First-principles data

When ZnPt₂Si₂ (C2/m, no. 12) is calculated with AM05, the DOS within ~0.4 eV of E_F is 0.271 states/eV per atom.

We ran HSE06 on Zn substituting for In in Hf3Fe2In3 (P31m) (1 in 9) and found that its DOS within ~0.4 eV of E_F is 0.555 states/eV per atom.

We ran HSE06 on NiHf₆Te₂ (P31m, no. 157) and found that its DOS within ~0.4 eV of E_F is 0.465 states/eV per atom.

We ran r2SCAN+rVV10 on a neutral Pt-on-Hf antisite in AgPt₂Hf (P4/mmm, no. 123) (simulation box of 32 atoms) and found that its DOS within ~0.4 eV of E_F is 0.306 states/eV per atom.